DFT results

Compound; Case; Functional; Remark; Result
a-Ta2O5 with a surface OH coverage of 4.7 per nm²; reaction O-H* + RuCpEt(CO)2 → O-Ru(C5H5)(CO)2* + C2H6 (RuCpEt(CO)2 = dicarbonyl(cyclopentadienyl)(ethyl)ruthenium), 1.27 nm² supercell, gas pressure 10 Pa; transition-state theory on HSE06-D3(BJ)//r²SCAN+rVV10; "r2SCAN+rVV10 missed its lab check on sticking probabilities; one patch of a glass that a learned potential made; the slab has a lower form"; "log10 of the net rate per site in s⁻¹, ignoring competing reactions (150 °C) 0.0; log10 of the net rate per site in s⁻¹, ignoring competing reactions (250 °C) 0.1; log10 of the net rate per site in s⁻¹, ignoring competing reactions (350 °C) -0.2; log10 of the net rate per site in s⁻¹, ignoring competing reactions (450 °C) -0.4"
bare (100) face of TiN; "reaction BuCN → C5H8N* + H* (by C-H scission, with the H going to the surface's N; BuCN = pentanenitrile), 1.16 nm² supercell, gas pressure 10 Pa"; transition-state theory on optB88-vdW//r²SCAN+rVV10; "r2SCAN+rVV10 missed its lab check on sticking probabilities; the product can fall back, so it assumes a further step that takes 1 s; with estimated vibrations"; "log10 of the net rate per site in s⁻¹, ignoring competing reactions (150 °C) -9.8; log10 of the net rate per site in s⁻¹, ignoring competing reactions (250 °C) -10.7; log10 of the net rate per site in s⁻¹, ignoring competing reactions (350 °C) -11.3; log10 of the net rate per site in s⁻¹, ignoring competing reactions (450 °C) -11.7"
bare Ru(0001); "reaction [C4H7O]* + Ru(PhEt)(Et-chd) → [C4H7O]Ru(PhEt)* + Et-chd (Ru(PhEt)(Et-chd) = (1-ethyl-1,4-cyclohexadiene)(ethylbenzene)ruthenium) at a full inhibitor layer of butanal (bound by butanal → C4H7O* + ½ H2; 3.8 per nm²), less one molecule per cell,, 1.57 nm² cell, gas at 10 Pa"; transition-state theory on optB88-vdW//r²SCAN+rVV10; "not checked against measurements; a spectator ligand has slipped on or left its metal; from a constrained structure, not a true saddle; with estimated vibrations"; "log10 of the net rate per site in s⁻¹, ignoring competing reactions (150 °C) -6.3; log10 of the net rate per site in s⁻¹, ignoring competing reactions (250 °C) -5.1; log10 of the net rate per site in s⁻¹, ignoring competing reactions (350 °C) -4.3"
W(110) (clean surface); "reaction [C2H5O]* + Hf(MeCp)2Me(OMe) → Me* + [C2H5O]Hf(MeCp)2(OMe) (Hf(MeCp)2Me(OMe) = methoxo(methyl)bis(methylcyclopentadienyl)hafnium) at a full inhibitor layer of ethanol (bound by EtOH → C2H5O* + ½ H2; 6.7 per nm²), less one molecule per cell,, 1.48 nm² supercell, gas pressure 10 Pa"; transition-state theory on r²SCAN+rVV10; "not checked against measurements; a higher saddle may lie on the way; an inhibitor lifts off the surface, over an unknown barrier; from a constrained structure, not a true saddle; includes a rearrangement of the surface; the reference layer relaxed to a lower form; the top may be a constrained point on the way into the layer; with estimated vibrations"; "log10 of the net rate per site in s⁻¹, ignoring competing reactions (150 °C) -28.7; log10 of the net rate per site in s⁻¹, ignoring competing reactions (250 °C) -24.2; log10 of the net rate per site in s⁻¹, ignoring competing reactions (350 °C) -21.2"
a-Al2O3 with a surface OH coverage of 7.2 per nm²; "reaction C3H9OSi* + H2O → C3H10OSi + OH* at a full inhibitor layer of (dimethylamino)trimethylsilane (bound by SiMe3(NMe2) + H* → SiC3H9* + C2H7N; 2.7 per nm²), 1.11 nm² supercell, gas pressure 10 Pa"; transition-state theory on rev-vdW-DF2//r²SCAN+rVV10; "r2SCAN+rVV10 missed its lab check on layers' densities and losses; a higher saddle may lie on the way; one patch of a glass that a learned potential made; other bonds change too; the slab has a lower form"; "log10 of the net rate per site in s⁻¹, ignoring competing reactions (150 °C) -5.2; log10 of the net rate per site in s⁻¹, ignoring competing reactions (250 °C) -4.1; log10 of the net rate per site in s⁻¹, ignoring competing reactions (350 °C) -3.4; log10 of the net rate per site in s⁻¹, ignoring competing reactions (450 °C) -2.8"
a-SiO2 with a surface OH coverage of 4.1 per nm²; "reaction O-H* + Ru(cymene)(chd) → O-Ru(cymene)(chd·H)* (Ru(cymene)(chd) = (1,3-cyclohexadiene)(p-cymene)ruthenium) at a full inhibitor layer of bis(dimethylamino)dimethylsilane (bound by SiMe2(NMe2)2 + H* → SiC4H12N* + C2H7N; 2.1 per nm²), less one molecule per cell,, 1.45 nm² supercell, gas pressure 10 Pa"; transition-state theory on r²SCAN+rVV10; "not checked against measurements; one patch of a glass that a learned potential made; the product can fall back, so it assumes a further step that takes 1 s; the reference layer relaxed to a lower form; the slab has a lower form; with estimated vibrations"; "log10 of the net rate per site in s⁻¹, ignoring competing reactions (150 °C) -14.5; log10 of the net rate per site in s⁻¹, ignoring competing reactions (250 °C) -14.9; log10 of the net rate per site in s⁻¹, ignoring competing reactions (350 °C) -15.1"
a-TiO2 with a surface OH coverage of 4.1 per nm²; "reaction O-H* + Ru(EtCp)2 → O-Ru(EtCp)* + EtCpH (Ru(EtCp)2 = bis(ethylcyclopentadienyl)ruthenium) at a full inhibitor layer of butanethiol (bound by BuSH + OH* → C4H9S* + H2O; 2.7 per nm²), less one molecule per cell,, 1.46 nm² supercell, gas pressure 10 Pa"; transition-state theory on optB88-vdW//r²SCAN+rVV10; "not checked against measurements; one patch of a glass that a learned potential made; with estimated vibrations"; "log10 of the net rate per site in s⁻¹, ignoring competing reactions (150 °C) -12.8; log10 of the net rate per site in s⁻¹, ignoring competing reactions (250 °C) -10.6; log10 of the net rate per site in s⁻¹, ignoring competing reactions (350 °C) -9.2"
amorphous HfO2 with 6.7 OH per nm²; "reaction O-H* + HfI4 → O-HfI3* + HI at a full inhibitor layer of (dimethylamino)trimethylsilane (bound by SiMe3(NMe2) + H* → SiC3H9* + C2H7N; 2.5 per nm²), less one molecule per cell,, 1.19 nm² cell, gas at 10 Pa"; transition-state theory on rev-vdW-DF2//r²SCAN+rVV10; "not checked against measurements; a higher saddle may lie on the way; a lower path may exist; from a constrained structure, not a true saddle; one patch of a glass that a learned potential made; the rate leaves out the wait in a deeper state, so may be far too fast; the top may be a constrained point on the way into the layer; with estimated vibrations"; "log10 of the net rate per site in s⁻¹, ignoring competing reactions (150 °C) 0.9; log10 of the net rate per site in s⁻¹, ignoring competing reactions (250 °C) 0.3; log10 of the net rate per site in s⁻¹, ignoring competing reactions (350 °C) -0.1"